Computed values

AuAsTe [Pnma, orthorhombic]
functional: mBEEF
density of states within about 0.4 eV of the Fermi level: 0.276 states/eV per atom

Au₄In₁₀Bi intermetallic [P-1, triclinic], Bi_Au⁰ (site 2 of 2), 30-atom host supercell
functional: HISS
density of states within about 0.4 eV of the Fermi level: 0.316 states/eV per atom